Task: estimate the r2SCAN meta-GGA result for Y₃IrAl₃SnGe in No. 174.
Answer: distance between the nearest iridium and aluminum atoms 2.66 Å, distance between the nearest aluminum and germanium atoms 2.82 Å, distance between the nearest aluminum and tin atoms 2.87 Å and distance between the nearest yttrium and iridium atoms 2.89 Å

Task: estimate the r2SCAN meta-GGA result for NaSb₂F₇·H₂O in No. 14.
Answer: principal EFG component V_zz at the Na site 0.53 ×10²¹ V/m², sodium electric field gradient (EFG) asymmetry parameter 0.97, unsigned quadrupole coupling constant (QCC) of Na 1.32 MHz, max. NQR freq. (Na) 0.757 MHz, principal EFG component V_zz at the O site -12.0 ×10²¹ V/m² and oxygen electric field gradient (EFG) asymmetry parameter 0.92

Task: estimate the r2SCAN meta-GGA result for Ni₂ZnSi₂ in No. 164 (remark: metallic, and in good metals electrons carry most of the heat).
Answer: B/G ratio 2.19, longitudinal wave speed c_L 6.55 km s⁻¹, sound velocity v_T (shear mode) 3.49 km s⁻¹, average elastic wave velocity v_m 3.90 km s⁻¹, θ_D 501 K and glass limit of κ_lat 1.4 W/m-K

Task: estimate the r2SCAN+rVV10 result for Cs₂SrGeBr₆ in No. 225.
Answer: Cs 5p PDOS per atom integrated over occupied states 6.0, normalized first moment of the occupied Cs 5p projected density of states about the VBM -7.50 eV, Ge 4s PDOS per atom integrated over occupied states 2.0, normalized first moment of the occupied Ge 4s projected density of states about the VBM -5.76 eV, Ge 4p PDOS per atom integrated over occupied states 1.6 and Br 4p PDOS per atom integrated over occupied states 5.6